Calculated properties

Task: estimate the SOGGA result for Ca2Sb2O7 (space group C2/m) (remark: without LO-TO splitting).
Answer: highest-frequency Γ mode without LO–TO splitting 840 cm^-1

Task: estimate the HSE06 result for LuNi4In (space group F-43m) (remark: without LO-TO splitting).
Answer: highest-frequency Γ mode without LO–TO splitting 311 cm^-1